| formula | symmetry | case | theory | result |
|---|---|---|---|---|
| Co | Fm-3m | N_i-O_i defect pair, 108-site supercell, N–O distance 4.30 Å, no shared host neighbors, N coordinated by 6 Co and O by 6 Co | r2SCAN meta-GGA | change in relaxation volume upon pair formation -0.1 Å³; maximum displacement d_max of the host atoms 0.18 angstrom; QTAIM atomic charge q(N) -1.21 e; nearest N–Co separation 1.86 angstrom; QTAIM atomic charge q(O) -1.16 e; nearest O–Co separation 1.92 angstrom |
| Rh | Fm-3m | Ti_Rh + C_i defect complex, supercell of 108 sites, pair distance 2.19 Å, 4 shared host neighbours, C with 5 neighbouring Rh | r2SCAN meta-GGA | change in relaxation volume upon pair formation -0.3 Å³; maximum displacement d_max of the host atoms 0.15 angstrom; QTAIM atomic charge q(Ti) 1.54 e; nearest Ti–Rh separation 2.59 angstrom; distance of the titanium atom from its nominal lattice position 0.16 angstrom; QTAIM atomic charge q(C) -0.69 e |